formula & space group & method & result \\
\hline
Ti2ZrO6 & C2/m, monoclinic & hybrid DFT (HSE06) & calculated band-gap energy 4.6 eV \\
PtCuO2 & Pmna, orthorhombic & DFT (r2SCAN) & net magnetization 0.0 μB/atom \\